At the DFT (PBE) level, SrAs2O6 (space group P-31m, #162) (fixed CaAs2O6 cell) shows a hole effective mass (harmonic mean over directions) of 2.764 m0, an arithmetic mean of the Voigt and Reuss shear moduli of 70.35 GPa, a VRH-averaged elastic modulus E of 183.0 GPa, a C11 of 319.7 GPa and a C12 of 136.7 GPa.

According to DFT-LDA, KNaH2 (space group P4/mmm) (+4.5% shear strain between [110] and [001]) has a calculated minimum direct band gap of 2.359 eV.

According to rev-vdW-DF2, GaAsP2Te6 (space group P2_1, #4) has a formation enthalpy of 0.10 eV atom⁻¹.

According to DFT (PBE), Ge3S2Te (space group P-3m1, #164) has a formation enthalpy of -0.14 eV atom⁻¹.

At the DFT (PBEsol) level, 8H-zinc sulfide (space group P6_3mc, #186) (-1.5% (0001) biaxial strain) shows a lowest zone-center optical phonon frequency (negative if imaginary) of 27.86 cm⁻¹, an average ε∞ of 6.054, a n_avg (long-wavelength limit, mean over directions) of 2.461 and a linear birefringence (e-ray index minus o-ray index) of 0.035. In experiments on unstrained ZnS (ZnS type), the electronic permittivity is 5.07. In experiments on unstrained ZnS (sphalerite, F-43m), the refractive index is 2.35 (at 589 nm). In experiments on unstrained ZnS (wurtzite, P63mc), the size of the birefringence is 0.02.

According to DFT (PBEsol), a nanosheet of PtZrSe4 has an ionization potential (IP) of 4.99 eV.

At the DFT-LDA level, MnFe2Al (space group R-3m, #166) (+1% (11-20) biaxial strain) shows a maximum local spin moment of 1.993 μ_B, a total energy per atom referenced to zero strain of 3.281 meV/atom and an average in-plane stress (tensile positive) of 4.921 GPa.

According to DFT-LDA, rhombohedral Bi (space group R-3m) (remark: doubtful) has a density of states within about 0.4 eV of the Fermi energy of 0.195 states/eV per atom.

At the rVV10 level, ZnGe2HfO5 (space group P3m1, #156) shows a lattice parameter a of 3.250 Å, a cell length c of 14.97 Å, a density of 5.687 g/cc and a nearest-neighbor distance averaged over all atoms of 2.046 Å.

At the DFT (PBEsol) level, Y2ZrO5 (space group C2/c) (+0.75% biaxial strain in the (001) plane) shows a total energy per atom referenced to zero strain of 1.214 meV/atom and an average in-plane stress (tensile positive) of 1.943 GPa.

According to GW (G0W0 from PBE), SrAlS2F (space group P4/mmm) has a calculated minimum direct band gap of 2.452 eV.

At the DFT-LDA level, zinc-blende gallium nitride (under uniaxial strain of +0.8% in the [001] direction) shows a total energy per atom referenced to zero strain of 0.378 meV/atom and an applied uniaxial stress (σ > 0 for tension) of 1.428 GPa.